Computed values

| Compound | Symmetry | Case | Theory | Remark | Formation energy E$_{f}$ [eV] |
|---|---|---|---|---|---|
| ZnCuTi$_{6}$ | P4/mmm | neutral copper-on-zinc antisite (Cu$_\text{Zn}$), 32-atom cell, chemical potentials of the pure elements | BEEF-vdW | doubtful: it includes the strain energy of another functional's geometry | 0.5 |
| Ca2IrRh3 | R-3m | neutral Ir vacancy, 24-atom cell, from the pure elements | revTPSS | doubtful: it includes the strain energy of another functional's geometry | 1.6 |
| Pt$_{7}$MgCa$_{2}$P$_{3}$ | I$\bar{4}$m2 | neutral vacant phosphorus site (Va$_\text{P}$) (4-fold site), 26-atom cell, chemical potentials of the pure elements | PET-OMat-S (machine-learned potential) | - | 2.8 |
| Cu$_{3}$TiS$_{4}$ | P$\bar{4}$3m | neutral native copper interstitial (Cu$_\text{i}$), 32-atom cell, chemical potentials of the pure elements | GGA-PBEsol | - | -0.6 |
| Zn$_{6}$MgO$_{7}$ | Cm | neutral interstitial hydrogen atom (H$_\text{i}$), 28-atom cell, chemical potentials of the pure elements | DFT-LDA | doubtful: it includes the strain energy of another functional's geometry | 0.9 |
| Zr3Ir2RhAl3 | P31m | neutral Al-on-Zr antisite, 27-atom cell, from the pure elements | HSE | doubtful: it includes the strain energy of another functional's geometry | 1.1 |
| AuCsI$_{4}$O$_{12}$ | C2 | neutral vacant iodine site (Va$_\text{I}$) (site 2 of 2), 36-atom cell, chemical potentials of the pure elements | GGA-PBEsol | - | 2.9 |
| Zn$_{2}$ScGe | P4/mmm | neutral vacant germanium site (Va$_\text{Ge}$), 32-atom cell, chemical potentials of the pure elements | SevenNet-0 (machine-learned potential) | - | 1.4 |
| Ti4N2PSb | P-6m2 | neutral Ti-on-Sb antisite, 32-atom cell, from the pure elements | r²SCAN | - | 0.4 |
| Hg$_{3}$Cd$_{4}$Se$_{3}$Te$_{4}$ | Cm | neutral vacant selenium site (Va$_\text{Se}$) (site 2 of 3), 42-atom cell, chemical potentials of the pure elements | GGA-PBEsol | - | 2.0 |
| Y2RuPt3Ga4 | P-4m2 | neutral Pt-on-Ga antisite (site 1 of 3), 30-atom cell, from the pure elements | GGA-PBEsol | - | 0.7 |
| SnZn$_{4}$Au$_{3}$Sr$_{2}$ | P$\bar{4}$m2 | neutral vacant gold site (Va$_\text{Au}$) (4-fold site), 30-atom cell, chemical potentials of the pure elements | r²SCAN+D3(BJ)+SOC | doubtful: it includes the strain energy of another functional's geometry | 1.2 |